Task: estimate the RPBE//rev-vdW-DF2 result for the reaction RhHF₅* + H* → RhF₅* + H₂* on the Rh(111) surface (remark: only an estimate, as no saddle converged).
Answer: barrier height from the separately adsorbed reactants 0.58 eV

Q: What does optB88-vdW//rev-vdW-DF2 give for NH₃* + I* -> NH₂* + HI* on Al/Rh-terminated RhAl (110) (remark: the same calculation in rev-vdW-DF2 missed its lab check)?
A: The barrier height from the separately adsorbed reactants is 1.72 eV.

Task: estimate the RPBE//rev-vdW-DF2 result for the reaction Co(Me-amd)2* + O* → Co(CH3NC(CH3)NCH2)(Me-amd)* + OH* on Co(0001) (Me-amd: N,N'-dimethylacetamidinate).
Answer: barrier height from the separately adsorbed reactants 1.00 eV

Task: estimate the r2SCAN+rVV10//rev-vdW-DF2 result for the reaction Ru(hfac)* + H* → Ru* + Hhfac* on Ru(0001) (Hhfac: hexafluoroacetylacetone (enol), hfac: hexafluoroacetylacetonate) (remark: the same calculation in rev-vdW-DF2 missed its lab check; the saddle is only one stage's, and another may be higher; the barrier may be far too high, as the path may not begin at the reactant's lowest pose; DFT didn't follow the whole path).
Answer: barrier height from the separately adsorbed reactants 2.07 eV

Q: What does r2SCAN+rVV10//rev-vdW-DF2 give for the reaction Si2H6* + F* → SiH3SiH2* + HF* on Mo(111) (remark: the same calculation in rev-vdW-DF2 missed its lab check; the path may rise further; only an estimate, as no saddle converged; further bonds break past the saddle; the top lies below the separated reactants or products)?
A: The barrier height from the separately adsorbed reactants is -0.04 eV.

Task: estimate the rev-vdW-DF2 result for Ni(tmeda)Cl₂* + AlH₃* → Ni(tmeda)Cl* + AlH₃Cl* on the Al/Ni-terminated NiAl(110) surface (tmeda: tetramethylethylenediamine) (remark: this method missed its lab check; the saddle has no imaginary mode on a rigid slab; further bonds break past the saddle).
Answer: barrier height from the separately adsorbed reactants 0.03 eV

Q: What does optB88-vdW//rev-vdW-DF2 give for the reaction CCHCHCCCHO* + O* → CCHCHCCCO* + OH* on the Ir(211) surface (remark: the same calculation in rev-vdW-DF2 missed its lab check)?
A: The barrier height from the separately adsorbed reactants is 1.69 eV.

Task: estimate the r2SCAN+rVV10//rev-vdW-DF2 result for the reaction of adsorbed Rh(CH₂CHCH₂)(CO)₂ with adsorbed H to form adsorbed Rh(CO)₂ and CH₃CHCH₂ on silicon-terminated RhSi(011) (MnP-type structure with b < a < c) (remark: the same calculation in rev-vdW-DF2 missed its lab check; only an estimate, as no saddle converged).
Answer: barrier height from the separately adsorbed reactants 0.45 eV

Q: What does rev-vdW-DF2 give for the reaction CH₂C(C)NCHC* + O* → CHC(C)NCHC* + OH* on the Ni(111) surface (remark: this method missed its lab check)?
A: The barrier height from the separately adsorbed reactants is 1.32 eV.

Q: What does r2SCAN+rVV10//rev-vdW-DF2 give for the reaction SiCH₃* + H* → CH₄* + Si* on Si-terminated NbSi₂(10-12) (remark: the same calculation in rev-vdW-DF2 missed its lab check)?
A: The barrier height from the separately adsorbed reactants is 2.45 eV.

Q: What does RPBE//rev-vdW-DF2 give for the reaction WCl6* + Zn* → WCl5* + ZnCl* on W(110) (remark: only an estimate, as no saddle converged)?
A: The barrier height from the separately adsorbed reactants is 0.07 eV.

Q: What does rev-vdW-DF2 give for the conversion of adsorbed RuCl(CO)₃ and adsorbed AlH₃Cl into adsorbed RuHCl(CO)₃ and adsorbed AlH₂Cl on Al-terminated RuAl(100) (remark: this method missed its lab check; only an estimate, as no saddle converged)?
A: The barrier height from the separately adsorbed reactants is 1.14 eV.

Task: estimate the optB88-vdW//rev-vdW-DF2 result for the reaction Ti(CH3CH(CH3)O)(NH)* + H* → Ti(NH)* + CH3CH(CH3)OH* on N/Ti-terminated TiN(100) (remark: the same calculation in rev-vdW-DF2 missed its lab check; the saddle is only one stage's, and another may be higher; DFT didn't follow the whole path).
Answer: barrier height from the separately adsorbed reactants 2.17 eV

Task: estimate the RPBE//rev-vdW-DF2 result for the Langmuir–Hinshelwood step H₂* + Cl* → HCl* + H* on Ni/Si-terminated NiSi(111).
Answer: barrier height from the separately adsorbed reactants 1.31 eV

Task: estimate the rev-vdW-DF2 result for the reaction H2* + Cl* → HCl* + H* on Si-terminated C54-TiSi2(111) (remark: this method missed its lab check; DFT didn't follow the whole path).
Answer: barrier height from the separately adsorbed reactants 0.92 eV

Task: estimate the rev-vdW-DF2 result for the reaction HCl* + O* → OH* + Cl* on Si-terminated hexagonal MoSi2(10-11) (remark: this method missed its lab check).
Answer: barrier height from the separately adsorbed reactants 0.25 eV

Task: estimate the rev-vdW-DF2 result for the conversion of Ta(NH)Br₄* + H* to Ta(NH)Br₃* + HBr* on the N termination of ε-TaN(10-11) (remark: this method missed its lab check; only an estimate, as no saddle converged).
Answer: barrier height from the separately adsorbed reactants 1.64 eV

Q: What does optB88-vdW//rev-vdW-DF2 give for the reaction SiCH3* + H* → CH4* + Si* on Si-terminated ZrSi2(021) (axes c < a < b) (remark: the same calculation in rev-vdW-DF2 missed its lab check)?
A: The barrier height from the separately adsorbed reactants is 2.48 eV.

Task: estimate the RPBE//rev-vdW-DF2 result for the reaction Cu(hfac)(vtms)* + O* → Cu(CF3C(O)CC(CF3)O)(vtms)* + OH* on Cu(111) (hfac: hexafluoroacetylacetonate, vtms: vinyltrimethylsilane, SiC5H12).
Answer: barrier height from the separately adsorbed reactants 1.84 eV

Task: estimate the rev-vdW-DF2 result for the reaction Sc(acac)2* + H* → Sc(acac)* + Hacac* on Sc/Si-terminated ScSi(010) (axes c < a < b) (Hacac: acetylacetone (enol), acac: acetylacetonate) (remark: this method missed its lab check; the program warned about an electronic state; the saddle is only one stage's, and another may be higher; DFT didn't follow the whole path).
Answer: barrier height from the separately adsorbed reactants 3.12 eV

Q: What does rev-vdW-DF2 give for Ti(CH₃)Cl₃(ads) + AlH₃(ads) → Ti(CH₃)Cl₂(ads) + AlH₃Cl(ads) on Al-terminated γ-TiAl(110) (remark: this method missed its lab check)?
A: The barrier height from the separately adsorbed reactants is 1.16 eV.

Task: estimate the rev-vdW-DF2 result for the reaction NH3* + F* → NH2* + HF* on Al/Ir-terminated IrAl(110) (remark: this method missed its lab check; a lower minimum lies just before the saddle).
Answer: barrier height from the separately adsorbed reactants 1.08 eV

Q: What does optB88-vdW//rev-vdW-DF2 give for the reaction Sc(MeCp)* + H* → Sc* + MeCpH* on Al/Sc-terminated Al3Sc(111) (MeCpH: 1-methylcyclopentadiene) (remark: the same calculation in rev-vdW-DF2 missed its lab check; only an estimate, as no saddle converged)?
A: The barrier height from the separately adsorbed reactants is 2.67 eV.